r2SCAN+rVV10 gives a C atom (bonded to 3 H and C; C-C 1.47 Å) of intact adsorbed acetylacetone (enol) on bare α-Al2O3(0001) (coverage 0.73 per nm²) (remark: at best metastable, as a reacted form is lower) a shortest C-H bond distance of 1.09 Å, a C-H bond length (max) of 1.10 Å and a vertical position with respect to the top non-H surface atom prior to adsorption of 2.9 Å.

r2SCAN+rVV10 predicts that a C atom (bonded to 3 H and Al, and to Ru of the surface; one of 2 alike) of intact adsorbed AlMe2(OiPr) on clean Ru(0001) surface (θ = 0.99 nm⁻²) (remark: at best metastable, as a reacted form is lower) has a shortest C-H bond distance of 1.09 Å, a C-H bond length (max) of 1.11 Å, a bonded C–Al distance of 2.00 Å, a r(C_ads–Ru_surf) of 2.54 Å and a vertical position with respect to the top non-H surface atom prior to adsorption of 2.6 Å.

r2SCAN+rVV10 gives a C atom (in C6H18HfN3; bonded to 3 H and N; one of 6 alike) of the adsorbed product of the step Hf(NMe2)4 → Hf(NMe2)3* + NMe2* on InP(110) (clean surface) (θ = 0.68 nm⁻²) (remark: the product may have lower forms) a shortest C-H bond distance of 1.09 Å, a C-H bond length (max) of 1.10 Å, a bonded C–N distance of 1.45 Å and a vertical position with respect to the top non-H surface atom prior to adsorption of 3.5 Å.

r2SCAN+rVV10 gives a C atom (in C2H5Zn; bonded to 3 H and C) of the adsorbed product of the step O-H* + ZnEt2 → O-ZnEt* + C2H6 on hydroxylated wurtzite ZnO(0001), with 5.6 bridging OH per nm² (coverage 0.92 per nm²) (remark: the slab has an unscreened polarization field; the product may have lower forms) a shortest C-H bond distance of 1.09 Å, a C-H bond length (max) of 1.10 Å, a r(C-C) of 1.53 Å and a vertical position with respect to the top non-H surface atom prior to adsorption of 2.1 Å.

r2SCAN+rVV10 gives a C atom (bonded to 3 H and O) of intact adsorbed Hf(MeCp)2Me(OMe) on dried amorphous SiO2 substrate with exposed, strained silicon sites and 1.4 × 10¹⁴ free OH groups per cm² (θ = 0.69 nm⁻²) (remark: one small patch, and a learned potential made the glass; the surface is metastable, as it has a lower form) a shortest C-H bond distance of 1.08 Å, a C-H bond length (max) of 1.09 Å, a bonded C–O distance of 1.45 Å and a vertical position with respect to the top non-H surface atom prior to adsorption of 1.6 Å.

r2SCAN+rVV10 predicts that a C atom (in C2H6N; bonded to 3 H and N; one of 2 alike) of the adsorbed product of the step Hf(NMe2)4 → Hf(NMe2)3* + NMe2* on TiN(100) (clean surface) (θ = 0.86 nm⁻²) (remark: the program warned about the relaxation's electronic state; the product may have lower forms) has a shortest C-H bond distance of 1.09 Å, a C-H bond length (max) of 1.11 Å, a bonded C–N distance of 1.44 Å and a vertical position with respect to the top non-H surface atom prior to adsorption of 3.0 Å.

r2SCAN+rVV10 gives a C atom (bonded to 3 H and N; one of 4 alike) of gaseous bis(dimethylamino)dimethylsilane (SiMe2(NMe2)2) (free molecule) a shortest C-H bond distance of 1.09 Å, a C-H bond length (max) of 1.10 Å and a bonded C–N distance of 1.45 Å.

r2SCAN+rVV10 predicts that a C atom (in C4H13N2Si; bonded to 3 H and N; one of 4 alike) of the adsorbed product of the step Si-H* + SiH(NMe2)3 → Si-SiH(NMe2)2* + HNMe2 on H/Si(100)-(2×1) (1 ML, one H per dimer atom) (θ = 0.85 nm⁻²) (remark: the product may have lower forms) has a shortest C-H bond distance of 1.09 Å, a C-H bond length (max) of 1.10 Å, a bonded C–N distance of 1.45 Å and a vertical position with respect to the top non-H surface atom prior to adsorption of 2.2 Å.

r2SCAN+rVV10 predicts that a C atom (in C3H9Si; bonded to 3 H and Si; one of 3 alike) of the adsorbed product of the step O-H* + SiMe3(NMe2) → O-SiMe3* + HNMe2 on (-111)-oriented monoclinic ZrO2 after surface hydroxylation (4.5 × 10¹⁴ OH/cm² in bridging sites) (θ = 0.75 nm⁻²) (remark: the product may have lower forms) has a shortest C-H bond distance of 1.09 Å, a C-H bond length (max) of 1.10 Å, a bonded C–Si distance of 1.87 Å and a vertical position with respect to the top non-H surface atom prior to adsorption of 2.0 Å.

r2SCAN+rVV10 predicts that a C atom (in C4H10Ga; bonded to 2 H, C and Ga; one of 2 alike) of reacted GaEt3 (split into C4H10Ga (on O) and C2H5 (on Mo)) on Mo(110) slab with a p(2×1) array of O adatoms in threefold-coordinated hollows (½ monolayer) (θ = 0.89 nm⁻²) (remark: other products may be lower) has a shortest C-H bond distance of 1.09 Å, a C-H bond length (max) of 1.10 Å, a r(C-C) of 1.53 Å, a bonded C–Ga distance of 1.96 Å and a vertical position with respect to the top non-H surface atom prior to adsorption of 2.6 Å.

r2SCAN+rVV10 predicts that a C atom (in C9H17HfN2O3; bonded to 2 H, N and O) of the adsorbed product of the step O-Hf(C5H5)(NMe2)2* + O3 → O-Hf(C5H5)(NMe2)(NMeCH2-OOOH)* (earlier: HfCp(NMe2)3 binds at O-H and loses NMe2 as HNMe2) on surface-hydroxylated m-HfO2(-111) (2.3 OH_t and 2.3 OH_br per nm²) (θ = 0.76 nm⁻²) (remark: the product may have lower forms) has a shortest C-H bond distance of 1.09 Å, a C-H bond length (max) of 1.10 Å, a bonded C–N distance of 1.46 Å, a bonded C–O distance of 1.46 Å and a vertical position with respect to the top non-H surface atom prior to adsorption of 1.6 Å.

r2SCAN+rVV10 predicts that a C atom (in CH3; bonded to 3 H, and to 3 W of the surface) of reacted SiMe2(NMe2)2 (split into C5H15N2Si (on W) and CH3 (on W)) on clean W(110) surface (θ = 0.88 nm⁻²) (remark: other products may be lower) has a shortest C-H bond distance of 1.11 Å, a C-H bond length (max) of 1.12 Å, a shortest C–W bond length to the surface of 2.27 Å, a longest C–W bond length to the surface of 2.43 Å and a vertical position with respect to the top non-H surface atom prior to adsorption of 1.7 Å.

r2SCAN+rVV10 predicts that a C atom (in C2H6N; bonded to 3 H and N; one of 6 alike) of reacted Sn(NMe2)4 (split into C2H6NSn (on Si and Ti), 2 × C2H6N (on Ti) and C2H6N (on Si)) on clean (001) face of TiSi2 in the C54 structure (θ = 0.64 nm⁻²) (remark: the thin slab distorts; the surface is metastable, as it has a lower form; other products may be lower) has a shortest C-H bond distance of 1.09 Å, a C-H bond length (max) of 1.10 Å, a bonded C–N distance of 1.46 Å and a vertical position with respect to the top non-H surface atom prior to adsorption of 2.9 Å.

r2SCAN+rVV10 gives a C atom (in C2H5Zn; bonded to 3 H and C) of reacted ZnEt2 (split into C2H5Zn (on Ni and Si) and C2H5 (on Si)) on pristine (010) facet of Pnma NiSi (smallest lattice constant b) (θ = 0.44 nm⁻²) (remark: the thin slab distorts; the surface is metastable, as it has a lower form; other products may be lower) a shortest C-H bond distance of 1.09 Å, a C-H bond length (max) of 1.10 Å, a r(C-C) of 1.52 Å and a vertical position with respect to the top non-H surface atom prior to adsorption of 3.2 Å.

r2SCAN+rVV10 predicts that a C atom (bonded to 2 H, and to 2 Ni and Al of the surface) of intact adsorbed CH2 on bare NiAl(110) (coverage 1.08 per nm²) has a shortest C-H bond distance of 1.09 Å, a C-H bond length (max) of 1.12 Å, a shortest C–Ni bond length to the surface of 1.98 Å, a longest C–Ni bond length to the surface of 2.03 Å, a r(C_ads–Al_surf) of 2.07 Å and a vertical position with respect to the top non-H surface atom prior to adsorption of 1.3 Å.

r2SCAN+rVV10 gives a C atom (in C2H6Si; bonded to 3 H and Si; one of 2 alike) of the adsorbed product of the step SiMe3* → SiMe2* + Me* (earlier: SiMe3(NMe2) dissociates at its bond to NMe2) on clean Ir(111) surface (θ = 0.98 nm⁻²) (remark: the product may have lower forms) a shortest C-H bond distance of 1.09 Å, a C-H bond length (max) of 1.10 Å, a bonded C–Si distance of 1.89 Å and a vertical position with respect to the top non-H surface atom prior to adsorption of 3.1 Å.